First-principles data

Calculations on LiTl2GdCl6 (lithium thallium gadolinium chloride) (P-1, triclinic) with r2SCAN+rVV10 yield a magnetisation of 0.31 T.